First-principles data

## SrZnAl2 (#63)
r2SCAN results
bulk modulus: 48 GPa